DFT results

Cu2ZrTe2Se in C2/m, No. 12, (20-1) face, outermost layer Se, subsurface Te; DFT-r2SCAN; E_surf: 0.2 J/m2
Mg2CoIr5B2 in P4/mbm, No. 127, (001) face, outermost layer half a plane of Mg2CoB2, subsurface 5 Ir; DFT-r2SCAN; E_surf: 2.6 J/m2
YCuSe2 in C2/m, No. 12, (201) face, outermost layer CuSe, subsurface Y; DFT-r2SCAN; E_surf: 0.3 J/m2
YPdAl2 in Cmcm, (021) surface, ending in Y over Al; DFT-r2SCAN; E_surf: 1.5 J/m2
Pd2In in Pnma, (100) surface, ending in Pd over Pd and In; DFT-r2SCAN; E_surf: 1.3 J/m2
ThAu2 in P6/mmm, No. 191, (0001) face, outermost layer half a plane of Au, subsurface Th; DFT-r2SCAN; E_surf: 1.2 J/m2
AgCuAl2Se4 in I-42m, No. 121, (102) face, outermost layer Se, subsurface AgCuAl2Se2; DFT-r2SCAN; E_surf: 0.4 J/m2
Y4AuTe3 in Cmmm, No. 65, (110) face, outermost layer half a plane of Te, subsurface 2 Y; r2SCAN+rVV10; E_surf: 1.0 J/m2